Q: What does r²SCAN+rVV10 give for silicon-doped tetragonal ZrO2 (space group P42/nmc) with clustered, neighbouring dopants occupying 12.5% of the cation sites (stress-free, Zr28Si4O64 cell) (remark: this method missed its lab check; the tetragonal cell is distorted, and is tetragonal only on average)?
A: The mean static permittivity (at fixed strain) is 33.4, the lowest principal static permittivity (at fixed strain) is 20.6, the middle principal static permittivity (at fixed strain) is 35.8 and the highest principal static permittivity (at fixed strain) is 43.8.

Task: estimate the r²SCAN result for interstitial H in amorphous Ga-Zn oxide (Ga:Zn = 1:5) (charge -1, as a hydroxyl whose O is bonded to Ga at 1.86 Å, Zn at 2.05 Å, with the next O 2.12 Å from H) (remark: a learned potential made the glass; this method's wavenumbers just missed their lab check).
Answer: harmonic O-H stretch wavenumber 3431 cm-1, O-H bond length 0.983 Å and Bader charge of H 0.62 e